DFT results

formula	system	method	length of the new Ge-Sb bond in the product [Å]
SiO2(101) surface (α-cristobalite) bearing 4.9 OH/nm² as single silanols	reaction O-Ge(OMe)3* + Sb(SiMe3)3 → O-Ge(OMe)2(Sb(SiMe3)2)* + SiMe3(OMe) (ligand swap with a co-reactant; following O-H* + Ge(OMe)4 → O-Ge(OMe)3* + MeOH; the grafted Ge is bonded to one O of the surface), cell cross-section 1.63 nm² parallel to the surface	r²SCAN+rVV10	2.59